crystal  space group  system  method  remark  work function Φ [eV]  measured
rhombohedral Bi  R-3m  (11-20) surface, 13.7 Å film  GGA-PBEsol  -  3.92  Bi (R-3m): work function = 4.4 eV (average over several experimental determinations)
orthorhombic PdNiGe2  Pmm2, orthorhombic  (110)-oriented surface, 4.8 Å film  r²SCAN  -  4.69  -
hexagonal MoOs  P-6m2, hexagonal  (11-20)-oriented surface, 8.3 Å film  GGA-PBE  -  3.87  -
WMoS2Se2  -  Cl incorporated on the Se sublattice in a sheet, under +2.25% of biaxial strain in its plane, 25% Cl  r²SCAN  doubtful  4.18  -
TiTaCN  R3m  (11-20) surface, 6.1 Å film  GGA-PBEsol  -  3.93  -
Sn  -  (100) film, about 9 Å thick, with Si for the outermost Sn  GGA-PBEsol  -  4.65  -
HfTaSi2  R-3m  (11-20) surface, 7.3 Å film  GGA-PBEsol  -  4.49  -
hafnium carbide  -  film with its surfaces parallel to the (110) planes, about 10 Å thick, with Nb for the outermost Hf  GGA-PBE  -  4.30  -
orthorhombic ordered Ta0.25Nb0.75S2  Cmmm, orthorhombic  (100)-oriented surface, 12.7 Å film  r²SCAN  -  5.07  -
tetragonal TiCrN2  P4/mmm, tetragonal  (110)-oriented surface, 6.3 Å film  r²SCAN  -  3.31  -
β-MoSi2  P6222  (0001) surface, 13.1 Å film  GGA-PBEsol  -  4.26  MoSi2 (I4/mmm): work function = 4.73 eV
YAuSn  -  film with its surfaces parallel to the (10-10) planes, about 8 Å thick  GGA-PBEsol  -  4.57  -